{"compound": "La3CuN3", "space_group": "P4/mmm", "method": "vdW-DF2", "energy of formation [eV/atom]": -1.3}
{"compound": "MgAu5Ag2", "space_group": "I4/mmm", "method": "vdW-DF3-opt2", "volume [Å³/atom]": 17}
{"compound": "RhAsS", "space_group": "Pmn21", "system": "on the lattice of CoAsS", "method": "r2SCAN meta-GGA", "computed smallest direct gap [eV]": 1.072}
{"compound": "ZnSiPAs", "space_group": "Cc", "method": "DFT-LDA", "mean electron mass [m_e]": 0.34}
{"compound": "Sc4RuCo", "space_group": "P4/mmm", "method": "DFT-LDA", "net moment [μB/atom]": 0.0}
{"compound": "ordered Ba0.25Sr0.75PtTe", "space_group": "C2/m", "system": "under uniaxial strain of -0.5% in the [010] direction", "method": "r²SCAN+D3(BJ)-ATM", "volume [Å³/atom]": 27}
{"compound": "ordered Ba0.5Ca0.5Te", "space_group": "P4/mmm", "method": "PET-OMAD-S (machine-learned potential)", "bulk modulus [GPa]": 37}
{"compound": "ordered Ga0.75Al0.25P0.25As0.75", "space_group": "Pmm2", "system": "under uniaxial strain of +3% in the [100] direction", "method": "WC", "computed band gap [eV]": 0.8}